First-principles data

crystal  symmetry  method  result
rhombohedral Ti2CH  R-3m  DFT-PBEsol  logarithmic mean energy of the phonons that couple 25.3 meV; London penetration depth without defects 54 nm; coherence length without defects 179 nm; spread of the superconducting gap over the Fermi surface 87 %; product of λ and the phonons' mean square energy 1005 meV²
monoclinic WCdSr2O6  P2_1/c  DFT-HSE06  volume 13.6 Å³ per atom
monoclinic WMg2N3  C2/c  DFT-r2SCAN  formation energy -0.94 eV per atom
orthorhombic CdY2N  Cmcm  DFT-r2SCAN  share of the positive part of the expansion at 300 K that modes with a negative Grüneisen parameter cancel, by r2SCAN 0.00 %; mean linear thermal expansion at 300 K in the full quasi-harmonic approximation by r2SCAN 11.8 10⁻⁶/K